Simulation summary

amorphous InGaZnO4, O atom (bonded to 2 In and 1 Ga; 3.99 Å from the defect) at an O vacancy (charge 0; the missing O was bonded to 1 Ga and 3 Zn; nearest metals Ga at 1.5 Å, Zn at 1.5 Å, Zn at 2.6 Å, Zn at 2.7 Å and Ga at 3.6 Å)
functional: HSE06 on r2SCAN geometries
remark: such values missed their lab check; a learned potential made the glass
¹⁷O quadrupole coupling C_Q (eQV_zz/h): 5.72 MHz